When gaseous InCl2(PH3) (name: dichloro(phosphine)indium) is calculated with ωB97M-V//ωB97X-D3(BJ), the In 5s contribution to the hole orbital after ionisation without geometry relaxation is 40 %, the Cl 3p contribution to the hole orbital after ionisation without geometry relaxation is 26 %, the In 5p contribution to the hole orbital after ionisation without geometry relaxation is 21 %, the contribution from outside the free atoms' occupied shells to the orbital emptied by vertical ionisation is 6 % and the r.m.s. radius of the orbital that loses an electron on vertical ionisation is 2.1 Å.

When gaseous InMe(NCO) (name: (isocyanato)(methyl)indium) is calculated with ωB97M-V//ωB97X-D3(BJ), the In 5s contribution to the hole orbital after ionisation without geometry relaxation is 34 %, the In 5p contribution to the hole orbital after ionisation without geometry relaxation is 26 %, the C 2p contribution to the hole orbital after ionisation without geometry relaxation is 20 %, the N 2p contribution to the hole orbital after ionisation without geometry relaxation is 7 %, the contribution from outside the free atoms' occupied shells to the orbital emptied by vertical ionisation is 6 % and the r.m.s. radius of the orbital that loses an electron on vertical ionisation is 2.1 Å.

We ran ωB97M-V//ωB97X-D3(BJ) on gaseous InCl(OH2) (name: aquachloroindium) and found that its In 5s contribution to the hole orbital after ionisation without geometry relaxation is 49 %, its Cl 3p contribution to the hole orbital after ionisation without geometry relaxation is 35 %, its In 5p contribution to the hole orbital after ionisation without geometry relaxation is 11 % and its r.m.s. radius of the orbital that loses an electron on vertical ionisation is 2.0 Å.